Task: estimate the HSE06 hybrid DFT result for the (100) surface of Li2EuGeS4 (space group I-42m) (16.2 Å film).
Answer: largest local spin magnetic moment μ_spin 6.941 μB

Q: What does DFT (PBEsol) give for a Bi_Si center in tetragonal FeMn2Si (space group I4/mmm, #139) (1 in 8) (remark: doubtful)?
A: The unit-cell edge length a is 3.945 Å, the c-axis length is 11.37 Å, the mean distance between the dopant and its 8 nearest neighbours is 2.570 Å and the volume change per atom is 3.837 %.

Task: estimate the PET-OMAD-S (machine-learned potential) result for monoclinic La3NTeSe (space group P21/m, #11).
Answer: min. optical phonon freq. at Γ (imag. as negative) 42.55 cm⁻¹

Q: What does r2SCAN meta-GGA give for a Rh_Co center (next to 8 Al) in orthorhombic Al3Co4Ge (space group Pmmm, #47) (1 in 16)?
A: The unit-cell edge length a is 2.868 Å, the unit cell dimension b is 4.023 Å, the c-axis length is 8.034 Å, the mean distance between the dopant and its 8 nearest neighbours is 2.503 Å and the volume change per atom is 1.261 %.

Task: estimate the rVV10 result for monoclinic CuNi2Te6 (space group C2/m, #12).
Answer: mean atomic volume 24.3 Å³ per atom

Task: estimate the r2SCAN+SOC result for a Sn_Nb center (site 1 of 4) in trigonal ordered Ta0.5Nb0.5N (space group P3m1, #156) (25% Sn).
Answer: density of states N(E) averaged over approximately EF ± 0.4 eV 0.329 states/eV per atom

Task: estimate the r2SCAN+SOC result for an Au_Ag center in hexagonal SnAgLu (space group P-62m, #189) (11.1% Au).
Answer: density of states N(E) averaged over approximately EF ± 0.4 eV 0.159 states/eV per atom

Q: What does DFT (PBEsol) give for a (100)-oriented orthorhombic La3As2S surface (space group Immm, #71) (8.5 Å film)?
A: The surface energy γ is 1.22 J m-2.